DFT results

A magnesium–vacancy defect pair (Mg$_{\mathrm{Zr}}$–V$_{\mathrm{O}}$) in monoclinic ZrO$_{2}$ (P2$_{1}$/c) (charge -1, spin 1/2, on the O site with 3 Zr at a mean 2.09 Å, about C1 symmetry, nucleus: Zr with 7 O at 2.06 to 2.27 Å, 3.4 Å from the atom with the most spin) was studied in HSE06 hybrid DFT, where its Voronoi atomic spin population ρ equals 0.009 electrons, its s-projected spin magnetization within the atom's PAW sphere equals 0.002 electrons and its d-projected spin magnetization within the atom's PAW sphere equals 0.007 electrons.
Within harmonic transition-state theory on optB88-vdW//rev-vdW-DF2, AlHCl(ads) → AlH(ads) + Cl(ads) on Al-terminated NiAl(100) (remark: the same calculation in rev-vdW-DF2 missed its lab check on barriers; an earlier saddle may be higher) is found to have a log10(k$_{f}$/s⁻¹) at 200 °C of 9.4, a log10(k$_{f}$/s⁻¹) at 300 °C of 9.9, a log10(k$_{f}$/s⁻¹) at 400 °C of 10.2 and a 300 °C reverse rate constant per site at unit coverages, log10(k/s⁻¹) of 6.9.
Within r2SCAN+rVV10 with HSE06 band edges, vanadium (V, which isn't a vacancy) on As's site in α-As2Te3 (C2/m) (on the 4i site with 6 Te neighbours at a mean 2.87 Å, with the pure elements as reservoirs) (remark: not checked against measurements) is found to have a defect formation enthalpy with the Fermi energy at midgap of -1.32 eV and a preferred defect charge q with the electron chemical potential at mid-gap of 0.00 e.
Within PBE0-D3(BJ)//ωB97X-D3(BJ), the gas-phase dissociative electron attachment e⁻ + Se(NH2)(OtBu) → Se(OtBu) + NH2⁻ (remark: not checked against measurements) is found to have a thermodynamic threshold energy at 0 K of 1.97 eV.
Within r2SCAN meta-GGA, an O atom (bonded to 1 Ga and 2 Zn at 1.81 to 1.99 Å) in amorphous GaZnO_x (Ga/Zn = 1/1) (quenched, defect-free, sample ID 6) (remark: such values missed their lab check; a learned potential made the glass) is found to have a ¹⁷O quadrupolar coupling constant C_Q of 5.12 MHz and a quadrupolar asymmetry parameter η$_{Q}$ of 0.47.
Within DD-PBE0 on HSE06 geometries, substitutional yttrium (Y$_{\mathrm{C}}$) in cubic diamond (C) (charge 0, spin 1/2, about Cs symmetry, nucleus: C with 4 C at 1.51 to 1.56 Å, 2.19 Å from the atom with the most spin, mean of 2 alike) is found to have an A$_{iso}$(¹³C) of 28.2 MHz, a dipolar ¹³C hyperfine coupling constant T (A∥ = a$_{iso}$ + 2T) of 2.91 MHz and a Voronoi atomic spin population ρ of 0.025 electrons.
Within r2SCAN meta-GGA, a Ga atom (neighbours O at 1.87, 1.89, 1.95 and 2.20 Å; H at 1.62 Å; nearest metal Zn at 3.03 Å; 1.62 Å from the defect) at an O vacancy holding one H (charge -1; as H on metal; the missing O was bonded to 1 In, 1 Ga and 2 Zn; nearest metals Ga at 1.8 Å, Zn at 1.8 Å, In at 2.4 Å, Zn at 2.4 Å and Ga at 2.6 Å) in amorphous mixed oxide of indium, gallium and zinc in the atomic proportions 3:2:1 (remark: not checked against measurements; a learned potential made the glass; it may ionize in a larger cell; metals trap two of the electrons, and in HSE06 such forms are almost never as stable as charge +1; without the cell's charged background, about 0.2 eV higher per unit of positive charge; with the core hole its sign may differ) is found to have an initial-state Ga 1s core-level binding energy shift relative to the Ga average in the defect-free film of -0.04 eV and a change in the atom's initial-state Ga 1s binding energy on introducing the defect of 0.07 eV.
Within HISS, sodium at the aluminum position (Na$_{\mathrm{Al}}$) in wurtzite AlN (spin-polarized, total moment 2 μB at charge state 0 and 1 μB at charge state -1, not the lowest-energy structure but a metastable one at charge state -1) (remark: this method missed its lab check) is found to have a (0/-1) level relative to the valence band maximum of 1.85 eV and a (0/-1) level's depth below the conduction band minimum of 4.77 eV.
Within rev-vdW-DF2, the Ir(100) surface with a layer of adsorbed MeCp ligands (periodic surface cell of 1.86 square nanometres) (remark: not checked against measurements; a forced packing, past saturation) is found to have an E$_{f}$ per adsorbate at 3.2 nm⁻² (average, referenced to CH$_{4}$(g) and H$_{2}$(g)) of 4.25 eV.
Within PBEsol on r2SCAN geometries, iron at the nitrogen position (Fe$_{\mathrm{N}}$) in Ti$_{2}$CN (I4$_{1}$/amd) (ordered alloy) (remark: not checked against measurements) is found to have a defect formation energy of dissolved Fe, chemical potentials set by bulk Fe and N$_{2}$ of 6.68 eV.
Within RPBE//rev-vdW-DF2, the reaction MoCp(CO)2(NO)* → MoCp(CO)2* + NO* on Mo(110) precovered with 9.1 NH per nm² (periodic surface cell of 1.75 square nanometres) (remark: the layer has a lower arrangement that the search missed; the layer rearranges into a higher form than its reference, and a lower one may exist) is found to have an activation energy from the adsorbed reactant of 0.93 eV, a transition-state energy referenced to the vapour-phase reactant of -1.24 eV and a change in transition-state energy from the clean surface, with both energies relative to the gas of 1.72 eV.
Within HSE06 on r2SCAN geometries, MgZnO$_{2}$ (Pmc2₁) with 3.12% H substitution for O (1.3×10²¹ cm⁻³) (ordered alloy, periodic array of neutral dopants, site beside 2 Mg and 2 Zn, at the undoped r2SCAN lattice, site symmetry m, no spin-orbit coupling) (remark: not checked against measurements; another form is close in energy, and other methods may prefer it) is found to have a no. of mobile electrons per dopant atom of 1.